We ran transition-state theory on optB88-vdW//r²SCAN+rVV10 (no better than guessing on published processes) on the initial uptake of tetrakis(dimethylamido)zirconium after the inhibitor bis(dimethylamino)dimethylsilane (100 Pa; a full layer wherever it stays) on bare W(110) vs. a-SiO2 (4.1 OH/nm²) (precursor partial pressure 10 Pa) (remark: r2SCAN+rVV10 missed its lab check on sticking probabilities; first steps on ideal surfaces, not a film's selectivity; one patch of a glass that a learned potential made; the slab has a lower form; this approach missed its lab check on selectivity; uptake on SiO2 may be too high; uptake on W(110) may be too high) and found that its log10 of the uptake rate ratio of W(110) to SiO2 at 150 °C is -13.5, its log10 of the uptake rate ratio of W(110) to SiO2 at 250 °C is -11.3 and its log10 of the uptake rate ratio of W(110) to SiO2 at 350 °C is -9.8. We ran r²SCAN+rVV10 on a rearranged form of amorphous InGaZnO4 with OH, after replacing 3.4 OH per nm² by Br (1.16 nm² cell) (remark: a rebuilt layer, which a real surface needn't reach; one patch of a glass that a learned potential made) and found that its change in vacuum level on surface modification, aligned to the potential in the slab interior is 0.71 eV. We ran rev-vdW-DF2 with spin-orbit coupling on a parallel bilayer of MoS2 in AbA BcB stacking (at +4% biaxial strain, sites lettered from the bottom, anions in capitals) (remark: not checked against measurements) and found that its calculated bandgap energy is 0.43 eV. When interstitial Ru in wurtzite CdSe in P63mc is calculated with r²SCAN+rVV10 (remark: the spin is unsure; a lower state may be missing), the unpaired electron number in the q = +2 state is 0.0, the unpaired electron number in the q = +1 state is 3, the unpaired electron number in the q = 0 state is 2, the local magnetic moment on the Ru atom in charge state +1, within its PAW sphere is 2.52 μB and the local magnetic moment on the Ru atom in charge state 0, within its PAW sphere is 1.76 μB.